Computed values

hexagonal CrMo2CN2 (11-20) surface (P-6m2), 4.2 Å film | HSE06 (remark: doubtful: it includes the strain energy of another functional's geometry) | surface energy: 2.90 J m-2
monoclinic Au6Sn2Bi (001) surface (C2/c), 14.0 Å film | HSE06 (remark: doubtful: it includes the strain energy of another functional's geometry) | surface energy: 0.39 J m-2
tetragonal MgTaNi2 (110) surface (P4/mmm), 8.7 Å film | r²SCAN+rVV10 | surface energy: 1.98 J m-2
tetragonal MnNiCu2 (100) surface (I-4m2), 3.6 Å film | PBEsol | surface energy: 2.10 J m-2
orthorhombic ZrAgAl (100) surface (Cmcm), 9.3 Å film | HSE06 (remark: doubtful: it includes the strain energy of another functional's geometry) | surface energy: 1.61 J m-2
MnP-type palladium monosilicide (110) surface (Pnma), 7.3 Å film | PET-OMat-S (machine-learned potential) | surface energy: 1.15 J m-2
tetragonal Y4Ga2O (100) surface (I4/mmm), 9.0 Å film | r²SCAN+D3(BJ) (remark: doubtful: the cells may differ in a second way, such as a distortion that only some of them made, so their differences needn't come from the stated change) | surface energy: 1.30 J m-2
CsUAuSe3 (Cmcm), (110) surface, 12.0 Å film | MACE-MPA-0 (machine-learned potential) | surface energy: 0.36 J m-2
rhombohedral Rh3Cu (11-20) surface (R-3m), 4.0 Å film | PBEsol | surface energy: 2.63 J m-2
monoclinic Hg3SSe2 (010) surface (Cc), 12.8 Å film | HSE06 (remark: doubtful: it includes the strain energy of another functional's geometry) | surface energy: 0.16 J m-2
monoclinic Mg2La3In4 (001) surface (C2/m), 17.2 Å film | PET-MAD-S 1.6 (machine-learned potential) | surface energy: 0.77 J m-2
monoclinic YSeO3F (010) surface (P2_1/m), 10.5 Å film | r²SCAN | surface energy: 0.51 J m-2
monoclinic Hf6N5 (110) surface (C2/m), 13.7 Å film | PET-MAD-S 1.6 (machine-learned potential) | surface energy: 2.57 J m-2
tetragonal Pt3AgGa2 (110) surface (P4/mmm), 4.0 Å film | r²SCAN | surface energy: 1.23 J m-2
B8 aluminum phosphide (11-20) surface, 7.2 Å film | SevenNet-0 (machine-learned potential) | surface energy: 0.27 J m-2
scheelite-type scandium vanadate (101) surface (I4_1/a), 13.2 Å film | HISS (remark: doubtful: it includes the strain energy of another functional's geometry) | surface energy: 0.87 J m-2
monoclinic Co5Ni2 (001) surface (C2/m), 5.4 Å film | HSE06 (remark: doubtful: it includes the strain energy of another functional's geometry) | surface energy: 1.69 J m-2
rhombohedral ZnInAsSe (11-20) surface (R3m), 16.7 Å film | PBEsol | surface energy: 0.43 J m-2
Pd4BiAs3 (Imm2), (010) surface, 12.0 Å film | r²SCAN | surface energy: 1.01 J m-2
Ag4CuS2 (R-3m), (0001) surface, 7.1 Å film | PBEsol | surface energy: 0.18 J m-2
tetragonal MoPt4 (100) surface (I4/m), 12.4 Å film | HSE06 (remark: doubtful: it includes the strain energy of another functional's geometry) | surface energy: 2.63 J m-2
monoclinic Au3Ag2In2 (001) surface (C2/m), 12.9 Å film | PBEsol | surface energy: 1.01 J m-2
orthorhombic TiW2NbO8 (010) surface (Cmm2), 6.9 Å film | r²SCAN | surface energy: 1.22 J m-2
α-PbO2-type tin dioxide (110) surface, 11.0 Å film | LDA (remark: doubtful: it includes the strain energy of another functional's geometry) | surface energy: 1.58 J m-2